First-principles data

| formula | system | method | remark | initial-state Zn 1s binding-energy shift (relative to its element's mean in the defect-free film) [eV] | initial-state Zn 1s binding-energy shift (relative to the same atom without the defect) [eV] |
|---|---|---|---|---|---|
| amorphous InGaZnO4 (cooled at 270 K/ps) | Zn atom (bonded to 4 O; 2.47 Å from the defect) at interstitial H (charge +1; as a hydroxyl; nearest metals Zn at 2.5 Å, In at 2.8 Å, In at 2.8 Å, Ga at 3.0 Å and In at 3.1 Å) | DFT (r2SCAN) | not checked against measurements; a learned potential made the glass; without the cell's charged background, about 0.2 eV higher per unit of positive charge; with the core hole its sign may differ | -0.30 | 0.44 |